Crystal  Symmetry  Theory  Mixing energy relative to Si2N2O and Ge2N2O in the Cmc21 structure [meV/atom]
Si3GeN4O2  P1, no. 1  PBE  2.715